## CuYSe2 (#156)
DD-r²SCANH with spin-orbit coupling results
offset of the lowest direct gap above the band gap computed with DD-r²SCANH: 0.51 eV

## Ir4Si3As2Te3 (#7)
DD-r²SCANH with spin-orbit coupling results
offset of the lowest direct gap above the band gap computed with DD-r²SCANH: 0.00 eV

## IrHfAgS4 (#74)
DD-r²SCANH with spin-orbit coupling results
offset of the lowest direct gap above the band gap computed with DD-r²SCANH: 0.00 eV

## Zn3Hg3Se4S2 (#122)
DD-r²SCANH with spin-orbit coupling results
offset of the lowest direct gap above the band gap computed with DD-r²SCANH: 0.00 eV

## Mo3La2O12 (#15)
DD-r²SCANH with spin-orbit coupling results
offset of the lowest direct gap above the band gap computed with DD-r²SCANH: 0.00 eV

## ZnCdHg2S4 (#25)
DD-r²SCANH with spin-orbit coupling results
offset of the lowest direct gap above the band gap computed with DD-r²SCANH: 0.00 eV

## AlGa2InO6 (#15)
DD-r²SCANH with spin-orbit coupling results
offset of the lowest direct gap above the band gap computed with DD-r²SCANH: 0.04 eV

## In10MgSe10S6 (#166)
DD-r²SCANH with spin-orbit coupling results
offset of the lowest direct gap above the band gap computed with DD-r²SCANH: 0.03 eV

## Lu4Na2Si8PN17 (#8)
DD-r²SCANH with spin-orbit coupling results
offset of the lowest direct gap above the band gap computed with DD-r²SCANH: 0.66 eV

## HfLi2O3 (#15)
DD-r²SCANH with spin-orbit coupling results
offset of the lowest direct gap above the band gap computed with DD-r²SCANH: 0.12 eV

## SnZn2GeAs4 (#82)
DD-r²SCANH with spin-orbit coupling results
offset of the lowest direct gap above the band gap computed with DD-r²SCANH: 0.00 eV

## HfCu2I6 (#14)
DD-r²SCANH with spin-orbit coupling results
offset of the lowest direct gap above the band gap computed with DD-r²SCANH: 0.07 eV